Q: What does r2SCAN with HSE06 band edges give for the point defect Au_{In} in ZnInGaO4 in R3m?
A: The 0–0 transition energy for electron capture starting from charge state +2 is 1.71 eV, the Franck–Condon relaxation energy on electron trapping by the +2 charge state is 1.10 eV, the average phonon energy for electron capture in charge state +2 is 54 meV, the Huang–Rhys factor (lower bound) for electron capture in the +2 charge state is 20.4 and the classical barrier height Eb for radiationless electron capture at defect charge +2 is 0.09 eV.

Q: What does DD-r2SCAN give for the point defect Sb_{Si} in β-Si3N4 in P63/m (spin magnetic moments of 1 and 0 μB in charge states -2 and -3, respectively) (remark: it has rearranged away from the named sites; such values missed their lab check)?
A: The optical ionization energy (vertical) for electron detrapping from charge -3 is 2.69 eV and the classical (Franck-Condon) emission energy for radiative hole capture at charge -3 is 4.26 eV.

Task: estimate the r2SCAN result for an In atom (neighbours O at 2.08, 2.09, 2.13, 2.14, 2.33 and 2.64 Å; nearest metal Ga at 3.02 Å; 4.97 Å from the defect) at an O vacancy (charge +1; the missing O was bonded to 1 In and 2 Zn; nearest metals Zn at 1.6 Å, In at 2.0 Å, Zn at 2.5 Å, Zn at 3.3 Å and Zn at 3.4 Å) in amorphous indium gallium zinc oxide with an atomic ratio of In:Ga:Zn = 2:1:3 (remark: not checked against measurements; a learned potential made the glass; the structure isn't a minimum in HSE06; it may ionize in a larger cell; this method's Ga and In couplings were 30 to 70% too small in two measured radicals; the isotropic part lacks core polarization; this form is never the stable one in HSE06).
Answer: Fermi contact term for ¹¹⁵In 92.4 MHz, smallest-magnitude principal value of the ¹¹⁵In hyperfine tensor 90.1 MHz, A_mid(¹¹⁵In) (hyperfine principal value of intermediate magnitude) 90.6 MHz and largest-magnitude principal value of the ¹¹⁵In hyperfine tensor 96.5 MHz

Q: What does HSE06+rVV10 on r2SCAN+rVV10 geometries give for single Rh atom on free-standing graphene with a six-atom vacancy (one ring removed) whose 6 edge atoms are substituted by O (remark: the same calculation in r2SCAN+rVV10 missed its lab check)?
A: The Eb at the lowest-energy site, relative to the free atom (positive = bound) is 1.65 eV, the ΔETS for atom permeation, referenced to the gas-phase atom is -0.10 eV, the most favorable site energy, adatom on the perfect sheet as reference is -0.38 eV and the saddle-point energy for permeation through the sheet, relative to an adatom on the pristine sheet is 1.17 eV.

Task: estimate the PBEsol result for a pseudomorphic monolayer of Mo on Ta(110) (remark: the added element's arrangement is assumed).
Answer: work function 4.52 eV

Task: estimate the ωB97M-V//ωB97X-D3(BJ) result for the gas-phase dissociative ionization e⁻ + HfCl4(PMe3) → HfCl3(PMe3)⁺ + Cl + 2 e⁻ (remark: not checked against measurements).
Answer: thermochemical threshold Eth(0 K) 10.62 eV

Task: estimate the PBEsol on r2SCAN geometries result for slip by 1/2[1-10] on the (111) plane in PtAl2 in Fm-3m (cut through the narrow interlayer gap, 0.85 Å wide) (remark: not checked against measurements).
Answer: unstable SFE with out-of-plane relaxation only 2283 mJ/m²

Task: estimate the r2SCAN on r2SCAN+rVV10 geometries result for a Cl atom (bonded to Si; one of 3 alike) of intact adsorbed Si2Cl6 on monoclinic HfO2(-111) hydroxylated to 2.3 bridged and 2.3 terminal OH groups/nm² (adsorbate coverage of 0.76 per nm²) (remark: partly dissociated, with a bond stretched by over 18%; at best metastable, as a reacted form is lower).
Answer: Bader effective charge of chlorine in the ground state -0.73 e, Q_Bader of Cl (final state, incl. core-hole charge) 0.02 e, adsorbate Bader electron gain in the core-hole state (overstates charge transfer) 0.15 and difference between the highest and lowest initial-state Cl 2p3/2 shifts of like atoms 0.20 eV

Task: estimate the HSE06 result for diffusion of interstitial Ca in HfZrO4 in Pc (an ordered alloy, path: the lowest for long-range travel along one line, charge +2) (remark: depends on the cell's size; a rival form or path lies close; not checked against measurements).
Answer: lowest principal component of the activation elastic dipole tensor, transition state minus the orientation average of the ground state (positive if the crystal expands) -3.6 eV, intermediate principal value of the saddle-point elastic dipole tensor relative to the orientation-averaged ground state (positive = expansive) -1.3 eV and highest principal value of the activation elastic dipole tensor (saddle point minus orientation-averaged ground state, positive for expansion) 14.8 eV

Q: What does optB88-vdW//r2SCAN+rVV10 give for the reaction CoCp2 → C10H9Co* + H* (by C-H scission; CoCp2 = bis(cyclopentadienyl)cobalt) at a full inhibitor layer of acetylacetone (enol) (bound by Hacac → C5H7O2* + ½ H2; 2.7 per nm²) on Cu (111), bare (surface cell area 1.48 nm²) (remark: not checked against measurements; the inhibitors move aside, over an unknown barrier)?
A: The ΔE‡ relative to the separated reactants is 0.92 eV, the ΔE‡ (from the adsorbed state) is 1.83 eV, the TS energy on the inhibited surface relative to that on the uninhibited surface, each at its best site is 0.91 eV and the E(adsorbed products) − E(separated reactants) is -0.10 eV.

Task: estimate the r2SCAN result for the point defect Sc_{Si} in Si (most favourable atomic arrangement for each defect charge).
Answer: lowest principal elastic dipole moment at charge 0 (positive sign: defect expands the lattice) 7.0 eV, middle principal value of the elastic dipole tensor Pij at q = 0 (positive = expands the crystal) 8.2 eV and highest principal component of the elastic dipole tensor, P_max (charge state 0, positive for expansion of the host) 8.2 eV

Q: What does r2SCAN give for Cl on Ru's site in Ru2Si in Pnma (the 4c Ru site whose nearest neighbor is Si at 2.44 Å) (remark: not checked against measurements)?
A: The E_f − E_f,min for Cl sites, Ru-rich limit bounded by zero native defect formation energy is 1.10 eV, the E_f − E_f,min for Cl sites, Si-rich limit bounded by zero native defect formation energy is 0.22 eV and the E_f − E_f,min for Cl sites at mid-range chemical potentials is 0.22 eV.